crystal & space group & theory & result \\
\hline
LaAgAl2 & No. 63 & r2SCAN & 3p-projected electron count per Al site in the occupied bands 2.3; band center ε_3p − EF of occupied Al states -2.21 eV \\
AgBiO(AsO4) & C2/c & r2SCAN & nearest-neighbour As–O distance 1.70 angstrom; nearest-neighbour Bi–O distance 2.12 angstrom; nearest-neighbour Ag–O distance 2.22 angstrom \\
Mg4Pd2CuAg & No. 166 & r2SCAN & reflectance at a wavelength of 450 nm 64 %; reflectance at a wavelength of 550 nm 57 %; reflectance at a wavelength of 633 nm 84 %; reflectance at a wavelength of 650 nm 86 % \\
C10H9ClN2O & P-1 & r²SCAN+rVV10 & zz component of the O electric-field-gradient tensor in its principal axis system -12.4 ×10²¹ V/m²; quadrupole asymmetry parameter for oxygen 0.94; O NQCC (absolute value) 7.65 MHz; position of the highest-frequency peak in the oxygen NQR spectrum 2.04 MHz; zz component of the Cl electric-field-gradient tensor in its principal axis system 34.4 ×10²¹ V/m²; quadrupole asymmetry parameter for chlorine 0.07 \\
Ag2P2O7 & No. 12 & r2SCAN & 4d-projected electron count per Ag site in the occupied bands 9.4; normalized first moment of the occupied Ag 4d projected density of states about the VBM -2.63 eV; 3p-projected electron count per P site in the occupied bands 1.1; normalized first moment of the occupied P 3p projected density of states about the VBM -6.05 eV; 2p-projected electron count per O site in the occupied bands 5.0; normalized first moment of the occupied O 2p projected density of states about the VBM -3.69 eV \\
K3Tl3CaBr8 & R-3m & r²SCAN+rVV10 & cell volume per atom 37.3 Å3/atom \\
MnPt2Zn & No. 123 & r2SCAN & nearest-neighbour Mn–Pt distance 2.69 angstrom; nearest-neighbour Pt–Zn distance 2.69 angstrom \\
Zr2Ni3RhSi4 & No. 115 & r2SCAN & avg. Bader vol. (Zr) 13.7 Å3; avg. Bader vol. (Ni) 14.2 Å3; avg. Bader vol. (Rh) 18.7 Å3; avg. Bader vol. (Si) 12.6 Å3 \\
Nb2PdSi2 & No. 12 & r2SCAN & cell volume per atom 15.4 Å3/atom \\
Ti3NbV8 & No. 160 & r2SCAN & formation energy per atom 0.06 eV atom⁻¹ \\
HfPdIn & P-62m & r2SCAN & B0 141 GPa \\
NbPt9Ga2 & No. 123 & r2SCAN & ε′(633 nm) 14; imaginary dielectric function ε2(633 nm) 37 \\